When a lutetium-for-scandium substitution (Lu$_\text{Sc}$) in rock-salt scandium(III) nitride (Fm$\bar{3}$m, No. 225) (1/16 substitution) is calculated with DFT (PBEsol), the substitution energy is 0.46 eV.

When a phosphorus-for-tellurium substitution (P$_\text{Te}$) (site 4 of 4) in TiGeTe$_4$ (Cmc2$_1$, No. 36) (1/24 substitution) is calculated with PET-OMAD-S+D3(BJ) (machine-learned potential), the substitution energy is 0.56 eV.

When a zinc-for-aluminum substitution (Zn$_\text{Al}$) in BaPd$_2$Al (R$\bar{3}$m, No. 166) (1/8 substitution) is calculated with DFT (PBEsol), the substitution energy is 0.63 eV.

When a carbon-for-boron substitution (C$_\text{B}$) in CrB-type tungsten monoboride (1/14 substitution) is calculated with DFT (PBEsol), the substitution energy is 2.72 eV.

When a tin-for-gallium substitution (Sn$_\text{Ga}$) (site 2 of 3) in Ga$_3$Al$_5$As$_7$Sb (Cm, No. 8) (1/6 substitution) is calculated with MACE-MPA-0 (machine-learned potential), the substitution energy is 0.85 eV.

We ran vdW-DF2 on P substituting for Te in Zn4S3Te (Amm2) (1 in 4) (remark: doubtful: it includes the strain energy of another functional's geometry) and found that its substitution energy is 0.48 eV.

When a lead-for-gold substitution (Pb$_\text{Au}$) in K$_3$Au$_3$As$_2$ (R$\bar{3}$m, No. 166) (1/12 substitution) is calculated with WC (remark: doubtful: it includes the strain energy of another functional's geometry), the substitution energy is 1.51 eV.

When a gallium-for-indium substitution (Ga$_\text{In}$) in indium pyrosilicate (Fd$\bar{3}$m, No. 227) (1/8 substitution) is calculated with PBEsol+D3(BJ) (remark: doubtful: it includes the strain energy of another functional's geometry), the substitution energy is -0.39 eV.